First-principles data

Ni2In-type Rb2S was studied in r2SCAN meta-GGA, where its magnetization M equals 0.00 Bohr magnetons per atom.
Within r2SCAN meta-GGA, FeAlSi in I4mm (remark: the magnetic order is undecided) is found to have a magnetization M of 0.00 Bohr magnetons per atom.
AlAsO4 in I-4 was studied in r2SCAN meta-GGA, where its magnetization M equals 0.00 Bohr magnetons per atom.
Within r2SCAN meta-GGA, MgRuO4 in P2/c is found to have a magnetization M of 0.00 Bohr magnetons per atom.
Within r2SCAN meta-GGA, Ra6Ca7H26 in C2/m is found to have a magnetization M of 0.00 Bohr magnetons per atom.
In the lab, NiPtF6 (R-3) shows a saturation moment per atom of 0.136 μB (LiSbF6 type, 4.2 K, magnetization vs 1/H). Within r²SCAN+U, NiPtF6 in R-3 is found to have a magnetization M of 0.25 Bohr magnetons per atom.
VPd15Sn4 in P4/mmm was studied in r2SCAN meta-GGA, where its magnetization M equals 0.00 Bohr magnetons per atom.
Ni2PtGa in P4/mmm was studied in r2SCAN meta-GGA, where its magnetization M equals 0.24 Bohr magnetons per atom.
MgPt2Si2 in P4/nmm was studied in r2SCAN meta-GGA, where its magnetization M equals 0.00 Bohr magnetons per atom.
Rh3Zn5 in Cmmm was studied in r2SCAN meta-GGA, where its magnetization M equals 0.00 Bohr magnetons per atom.
LiCaNi2As2 in P-3m1 was studied in r2SCAN meta-GGA, where its magnetization M equals 0.00 Bohr magnetons per atom.
MnSb4O12 in P1 was studied in HSE06 hybrid DFT, where its magnetization M equals 0.00 Bohr magnetons per atom.
Within HSE06 hybrid DFT, K2BaMnV2O8 in P-3m1 (remark: the magnetic order is undecided) is found to have a magnetization M of 0.36 Bohr magnetons per atom.
Within r2SCAN meta-GGA, In3AlP4 in I-42m is found to have a magnetization M of 0.00 Bohr magnetons per atom.
YSb3Te6 in P2_1/m was studied in r2SCAN meta-GGA, where its magnetization M equals 0.00 Bohr magnetons per atom.
Within r2SCAN meta-GGA, BaAgSeF in P4/nmm is found to have a magnetization M of 0.00 Bohr magnetons per atom.